Simulation summary

With SG4, we obtain for the (110) surface of BeCd2O3 in Cmc21 (15.0 Å film) an ionization potential of 5.22 eV.
Calculations on the (100) BeHg₂Te₃ surface in Cmc2₁, orthorhombic (film thickness 6.5 Å) with GAM yield an ionization potential of 5.03 eV.
With BEEF-vdW, we obtain for the (112̄0) SrCaZn₂Si₂ surface in P3̄m1, trigonal (film thickness 8.4 Å) an ionization potential of 3.81 eV.
Calculations on the (010) surface of AgZnGaTe3 in Cm (6.5 Å film) with HSE12 yield an ionization potential of 5.80 eV.
With r²SCAN, we obtain for the (110) Pb₂Sn₄S₃Se₃ surface in P2/m, monoclinic (film thickness 7.2 Å) an ionization potential of 4.99 eV.
With HSE12s, we obtain for the (0001) hexagonal YH₃O₃ surface (film thickness 8.7 Å) an ionization potential of 6.74 eV.
Calculations on the (100) In₂TeS₄ surface in I4/m, tetragonal (film thickness 14.5 Å) with HLE17 yield an ionization potential of 7.49 eV.
With HISS, we obtain for an isolated sheet of NaH₃O₂ in Pbca, orthorhombic (2 monolayers) an ionization potential of 7.30 eV.